Calculated properties

DFT-r2SCAN gives interstitial tantalum in polar orthorhombic ZrO₂ (remark: this charge state isn't settled) a d_min(Ta–O), q = +5 of 1.91 Å, a d_min(Ta–O), q = +4 of 1.92 Å and a d_min(Ta–O), q = +1 of 2.09 Å. DFT-HSE06 predicts that a tantalum-on-yttrium substitution in rhombohedral YOF has a d_min(Ta–O), q = +2 of 1.89 Å, an off-center displacement of Ta (charge state +2) of 0.21 Å, a d_min(Ta–O), q = +1 of 1.96 Å, an off-center displacement of Ta (charge state +1) of 0.18 Å, a d_min(Ta–O), q = 0 of 2.16 Å and an off-center displacement of Ta (charge state 0) of 0.05 Å. DFT-r2SCAN predicts that interstitial tantalum in alpha-TeO₂ (remark: this charge state isn't settled) has a d_min(Ta–O), q = +5 of 1.86 Å, a d_min(Ta–O), q = +3 of 1.83 Å and a d_min(Ta–O), q = +1 of 1.94 Å. DFT-HSE06 predicts that interstitial tantalum in rutile (TiO₂) (remark: the guest may have taken a host atom's site; this charge state isn't settled) has a d_min(Ta–O), q = +5 of 1.87 Å, a d_min(Ta–O), q = +4 of 1.87 Å and a d_min(Ta–O), q = +3 of 1.88 Å. DFT-r2SCAN predicts that a tantalum-on-lead substitution in rhombohedral Pb₂ZrTiO₆ (R3m) (at the 3a Wyckoff position with 9 O nearest neighbours, average distance 2.77 Å) (remark: this charge state isn't settled) has a d_min(Ta–O), q = +3 of 1.89 Å, an off-center displacement of Ta (charge state +3) of 0.77 Å, a d_min(Ta–O), q = +1 of 1.94 Å and an off-center displacement of Ta (charge state +1) of 1.58 Å. DFT-HSE06 gives interstitial tantalum in alpha-Al₂O₃ (R3̄c) a d_min(Ta–O), q = +3 of 1.89 Å, a d_min(Ta–O), q = +1 of 2.14 Å, a d_min(Ta–O), q = 0 of 2.16 Å, a d_min(Ta–O), q = -2 of 2.17 Å and a d_min(Ta–O), q = -3 of 2.19 Å. DFT-r2SCAN predicts that interstitial Ta in bixbyite In2O3 (Ia-3) (remark: this charge state isn't settled) has a d_min(Ta–O), q = +5 of 1.95 Å and a d_min(Ta–O), q = +4 of 1.96 Å. DD-RSH-CAM predicts that Ta on Be's site in wurtzite BeO (P63mc) has a d_min(Ta–O), q = +3 of 1.83 Å, an off-center displacement of Ta (charge state +3) of 0.22 Å, a d_min(Ta–O), q = +2 of 1.85 Å, an off-center displacement of Ta (charge state +2) of 0.26 Å, a d_min(Ta–O), q = +1 of 1.94 Å and an off-center displacement of Ta (charge state +1) of 0.26 Å. DFT-HSE06 predicts that Ta on Zr's site in HfZrO4 (Cmmm) (remark: this charge state isn't settled) has a d_min(Ta–O), q = 0 of 2.02 Å, an off-center displacement of Ta (charge state 0) of 0.00 Å, a d_min(Ta–O), q = -2 of 1.99 Å, an off-center displacement of Ta (charge state -2) of 0.23 Å, a d_min(Ta–O), q = -3 of 1.99 Å and an off-center displacement of Ta (charge state -3) of 0.26 Å. DFT-HSE06 predicts that a tantalum-on-dysprosium substitution in cubic Dy₂O₃ (Ia3̄) (Wyckoff position 24d, coordinated by 6 O at an average distance of 2.28 Å) has a d_min(Ta–O), q = +2 of 1.97 Å, an off-center displacement of Ta (charge state +2) of 0.02 Å, a d_min(Ta–O), q = +1 of 2.00 Å, an off-center displacement of Ta (charge state +1) of 0.04 Å, a d_min(Ta–O), q = 0 of 1.96 Å and an off-center displacement of Ta (charge state 0) of 0.53 Å. DD-RSH-CAM gives interstitial tantalum in cassiterite (SnO₂) a d_min(Ta–O), q = +5 of 1.87 Å and a d_min(Ta–O), q = +3 of 1.87 Å. DFT-HSE06 predicts that interstitial Ta in monoclinic HfO2 (P21/c) has a d_min(Ta–O), q = -1 of 2.09 Å.